Calculated properties

1. amorphous In-Zn oxide (In:Zn = 1:2), O atom (neighbours Zn at 1.89 Å (which has 4 O), Zn at 1.92 Å (4 O), Zn at 2.04 Å (3 O), Zn at 2.10 Å (4 O); 2.46 Å from the defect) at an O vacancy holding one H (charge -1; as H on metal; the missing O was bonded to 4 Zn; nearest metals Zn at 1.6 Å, Zn at 1.6 Å, Zn at 1.8 Å, Zn at 2.1 Å and Zn at 3.3 Å): LAK on r2SCAN geometries (remark: such values missed their lab check; a learned potential made the glass; it may ionize in a larger cell; metals trap two of the electrons, and in HSE06 such forms are almost never as stable as charge +1) C_Q(¹⁷O) -2.21 MHz, EFG asymmetry parameter η 0.32